First-principles data

## Al3Ni5 (space group No. 65), off-stoichiometric with 0.2 at% extra Ni, axes chosen so that a < b
r2SCAN + dilute-defect thermodynamics results
remark: this method missed its lab check on diffusion in compounds; a lower path may exist; a lower form of the defect may exist
E_a = E_f + E_m for diffusion along [100] mediated by Ni antisite-vacancy pairs at 300 °C, effective value: 3.39 eV